Computed values

When WMoSe4 (space group R3m) (carriers: holes) is calculated with DFT-HSE06, the smallest HSE06-calculated vertical energy distance from the hole band to the next band near the VB edge is 0.41 eV and the in-plane ⟨m_h*⟩ (HSE06) is 0.65 m_e.